Calculated properties

Ba3HN3Si in Cmce by r²SCAN => n(H 1s) per atom summed over filled states 1.6, barycentre of the filled part of the H 1s band referenced to the valence band edge Ev -2.94 eV
Cu2CoMn3(PO4)6 in P1 by HSE06 => calculated smallest valence-to-conduction band separation at the same k-point 2.20 eV
Gd3NOTe2 in Pnma by r²SCAN => Pugh's ductility index (B/G) 2.07, vl 3.74 km s⁻¹, S-wave velocity VS 2.02 km s⁻¹, average sound speed v_avg 2.26 km s⁻¹, θ_Debye 233 K, κL,min 0.52 W/mK
LaNbOP in P4/nmm by r²SCAN => single-crystal elastic constant C11 143 GPa, single-crystal elastic constant C12 106 GPa, single-crystal elastic constant C13 66.9 GPa, single-crystal elastic constant C33 139 GPa, single-crystal elastic constant C44 44.3 GPa, single-crystal elastic constant C66 78.8 GPa
Pt2SrZn2 in I4/mmm by r²SCAN => spectral reflectance R(λ) at 450 nm 58 %, spectral reflectance R(λ) at 550 nm 62 %, spectral reflectance R(λ) at 633 nm 61 %, spectral reflectance R(λ) at 650 nm 61 %
Ba3CeNp2O9 in P-3m1 by HSE06 => calculated bandgap energy 2.31 eV
Ag2Al9Ca3 in Immm by r²SCAN => average net Bader charge per Ca atom 1.32 e, average net Bader charge per Ag atom -1.22 e, average net Bader charge per Al atom -0.17 e
Am2O9Th3 in I-4m2 by r²SCAN => conduction-band effective mass parallel to the ab plane 14 m_e
CaMg4Y5 in P4/mmm by r²SCAN => net magnetization 0.01 μB per atom
Ag2P2Th in P-3m1 by r²SCAN => mh* (ab plane) 0.42 m_e, c-axis hole effective mass 1.0 m_e
AgO7P2V in P21/c by r2SCAN+U => bulk modulus B0 95 GPa
BrK4O12 in Im-3 by r2SCAN shifted to the HSE06 gap => static refractive index n(0) 1.94, optical permittivity ε_opt 3.76, RI at 589 nm 0.54, direct optical absorption onset E_onset at 1 μm⁻¹ 1.55 eV, calculated energy difference ΔE (absorption onset minus band gap) 0.09 eV, direct optical absorption onset E_onset at 10 μm⁻¹ 1.72 eV
BCrMg2O5 in Pbam by r2SCAN+U => energy separation to the next valence band of the same spin 0.00 eV
F4RhTl in C2/c by r²SCAN => single-crystal elastic constant C44 49.2 GPa, single-crystal elastic constant C55 23.9 GPa, single-crystal elastic constant C66 26.5 GPa, single-crystal elastic constant C15 12.9 GPa, single-crystal elastic constant C25 -4.6 GPa, single-crystal elastic constant C35 -9.7 GPa
BaPd3Ge in Imma by r²SCAN => plasma frequency 3.38 eV, square root of the mean-square Fermi velocity 4.67 ×10⁵ m/s, product of resistivity and mean free path 21.7 ×10⁻¹⁶ Ω m², lowest Drude plasma frequency 3.32 eV, largest principal value of ωp 3.48 eV, product of resistivity and electron mean free path along the most favourable axis 19.1 ×10⁻¹⁶ Ω m²
AlCo3Ge4Y2 in P-4m2 by r²SCAN => saturation magnetic polarisation Js 0.092 T, spin polarization ratio at the Fermi level -20 %
C2HfNb3Sn2 in P3m1 by r²SCAN => density of states at the Fermi level with spin-orbit coupling 0.50 per eV per atom
C8H12N2NiO4S2 in P21 by r2SCAN+rVV10 => Pugh's ductility index (B/G) 1.67, vl 3.93 km s⁻¹, S-wave velocity VS 2.27 km s⁻¹, average sound speed v_avg 2.52 km s⁻¹, θ_Debye 350 K, κL,min 1.0 W/mK
Ti5NbC3 in C2/m by r²SCAN => single-crystal elastic constant C11 383 GPa, single-crystal elastic constant C12 93.9 GPa, single-crystal elastic constant C13 149 GPa, single-crystal elastic constant C22 381 GPa, single-crystal elastic constant C23 97.4 GPa, single-crystal elastic constant C33 381 GPa
Ba2Pd6GaP in R-3m by r²SCAN => interband ε2 at 3 eV 11, interband ε2 at 5 eV 5.0
Bi2RhY in I4/mmm by r2SCAN+rVV10 => mean Bader basin volume V_Bader of Y 16.4 Å^3, mean Bader basin volume V_Bader of Rh 20.6 Å^3, mean Bader basin volume V_Bader of Bi 30.5 Å^3
Pa6C5H in C2/m by r²SCAN => L* value 76, a* -1, yellowness (b*) 3, CIELAB chroma 3
Sc2SiSb in Cmcm, 121Sb Mössbauer spectrum by r²SCAN => isomer shift at Sb nuclei (InSb standard) 1.13 mm/s, eQV_zz(Sb) -1.54 mm/s, principal component of the electric field gradient at the antimony site 3.51 ×10²¹ V/m², (Vxx − Vyy)/Vzz at the Sb site 0.57
VPd2Au2 in I4/mmm by r²SCAN => minimum V–Pd interatomic distance 2.68 angstrom, distance between nearest gold atoms 2.81 angstrom